{"compound": "MnReYbSb2", "space_group": "No. 156", "system": "-1.5% strain applied along the [0001] axis", "method": "SCAN", "remark": "4f moments left out", "average DOS within approximately ±0.2 eV of the Fermi level [states/eV per atom]": 0.538, "spin polarization ratio near the Fermi energy [%]": 43.11, "largest atomic spin magnetic moment [μ_B]": 3.383}
{"compound": "SnSiS2Te2", "space_group": "Pm", "method": "LDA", "average DOS within approximately ±0.2 eV of the Fermi level [states/eV per atom]": 0.387}
{"compound": "Si4GeC3", "space_group": "No. 215", "system": "under biaxial strain of -1% in the (001) plane", "method": "PBE", "remark": "doubtful", "average DOS within approximately ±0.2 eV of the Fermi level [states/eV per atom]": 0.111}
{"compound": "Sn8HgAu", "space_group": "No. 21", "system": "-0.8% strain applied along the [100] axis", "method": "PBE", "remark": "doubtful", "average DOS within approximately ±0.2 eV of the Fermi level [states/eV per atom]": 0.363}